Calculated properties

SrPbSnF₆ [Aem2, No. 39] by PET-MAD corrected by r2SCAN+rVV10, by classical dynamics (remark: the mean slope of a curved Arrhenius plot) => E_a for F diffusion (perfect lattice, DFT-corrected MLIP-MD) 0.41 eV
CsPt4Al4 [I4/m], (110) surface by DFT-r2SCAN => work function Φ 2.28 eV
Si(NH)–O–Si(O) dimer terminated by H (left) and OH (right) at +0.5% strain by VASP (PBE, initial state) => shift of the nitrogen 1s core level -0.82 eV, Si 2p CLS (right atom) 0.92 eV
Ti₂NiPt₅ [Pmm2, No. 25] by DFT-r2SCAN => V/N 14.6 Å3/atom
K2SrBr3Cl [Pmc21] by DFT-r2SCAN => magnetization M 0.00 μB per atom
ilmenite-type TiSnO₃ by DFT-HSE06 => computed E_g^dir 2.38 eV
sodium yttrium bromide [Fddd, No. 70], element: Na, temperature: 600, vacancies: 2 by PET-MAD corrected by r2SCAN+rVV10, by classical dynamics => log10 of the Na tracer diffusion coefficient (or its upper bound) at 600 K with 2% Na vacancies, from MD with a DFT-corrected potential -5.75 cm²/s, log Na-ion conductivity (or upper bound) at 600 K with 2% Na vacancies -1.07 log₁₀ of S/cm, Arrhenius barrier E_act for Na diffusion at a vacancy fraction of 2% on Na sites, by MD with a DFT-corrected force field 0.47 eV
hole in corundum-structured Al₂O₃ under strains of −3% and 0% by VASP (tuned hybrid, single points) => self-trapping energy 0.571 eV, polaron hopping barrier 0.292 eV, optical depth of the trap 2.48 eV
LiInGeO₄ [P4₁22, No. 91] by DFT-HSE06 => computed electronic band gap 4.08 eV
BaGa₄ (1 0 1) [I4/mmm, No. 139] by DFT-PBE => surface energy per unit area 0.74 J/m2
Ge in Al35Ga13N48 at −2% strain by HSE (32% exact exchange) => mixing energy with respect to the strain-free binaries 51 meV per cation
Sr₂CuO₄ [I4/mmm, No. 139] by DFT-r2SCAN => D_calc 5.54 g/cc, E_hull (compound itself excluded from the hull) 33 meV per atom, E_coh 4.71 eV per atom
La₂CO₂ (0 0 1) [C2/m, No. 12] by r2SCAN+rVV10 => work function Φ 2.53 eV
Y₂ScNi₂ [R-3, No. 148] by BEEF-vdW => magnetization M 0.00 μB per atom
lithium gallium nitride [Ia-3, No. 206] by DFT-r2SCAN => enthalpy of formation -0.66 eV per atom
LiMgTa₄O₁₂ (1 0 0) [Cmmm, No. 65] by DFT-r2SCAN => work function Φ 8.13 eV
Na₂PbHg₃Cl₁₂ [P2/m, No. 10] by HSE06+D3 => magnetization M 0.00 μB per atom
GaP, doped with 10^18.5 cm⁻³ Mg, grown at 800 °C with anion share 0.6 by VASP (PBEsol with hybrid band edges) => log₁₀ of the hole density in cm⁻³ 18.08, acceptor ionisation energy 0.0392 eV, log10 of the compensating charge density in e/cm³ 17.84, decimal logarithm of the solubility in atoms per cubic centimetre 17.66, supersaturation Δμ 0.259 eV
NaLi₂LaH₆ [Fm-3m, No. 225] by DFT-PBE => V/N 9.8 Å3/atom
Be3(BO3)2 [I-43m] by DFT-r2SCAN => D_calc 2.43 g/cc, E_hull (compound itself excluded from the hull) 15 meV per atom, E_coh 6.49 eV per atom
Hf3Rh4Hg2 [I4/mmm], (001) surface by r2SCAN+rVV10 => surface energy per unit area 0.82 J/m2
CuAu-ordered CuInTe2 [P-4m2] by DFT-r2SCAN => high-frequency dielectric constant ε_∞ (r2SCAN) 11.88 [measured: CuInTe2 (I-42d): electronic permittivity = 9.3]
YbPtZn [Pnma, No. 62] by DFT-r2SCAN => computed electronic band gap 0.00 eV
Ca2TeCl2 [P-3m1], S on Cl's site by r2SCAN+rVV10, against HSE06's band edges => E_A − E_V of the dopant 0.72 eV, trap depth of the deepest defect level, relative to the nearest band edge 0.72 eV
thallium tetrafluoroborate [Pnma, No. 62] by r2SCAN+rVV10 => E_ST (hole) 1.54 eV, position of the hole polaron level relative to the valence band edge 3.47 eV, hole polaron hopping barrier 0.59 eV
TlScSe₂ [P6₃/mmc, No. 194] by HSE06+D3 => V/N 24.6 Å3/atom
GaSb containing 10^16.5 Be atoms/cm³, grown at 700 °C and anion richness 0.5 (0 = anion-poor, 1 = anion-rich) by VASP (PBEsol) (remark: in holes, at the solubility limit) => log10 of the doping limit per cubic centimeter 20.40
Ba₃MgSb₂O₉ [P6₃/mmc, No. 194] by DFT-r2SCAN => magnetization M 0.00 μB per atom
NdTmSiO5 [P21/c] by DFT-r2SCAN => V/N 12.9 Å3/atom
Si: the Si(001) surface with 4 Cl added and 2 Si removed, structure 72a804 by our DFT code (PBEsol) => energy relative to the initial configuration -0.71 eV
Rb₃TlCl₄ [Im-3m, No. 229] by r2SCAN+rVV10 => enthalpy of formation -2.01 eV per atom
UMgAl₃ [Cmmm, No. 65] by DFT-r2SCAN => D_calc 5.64 g/cc, E_coh 3.73 eV per atom, N(E_F) 0.61 per eV per atom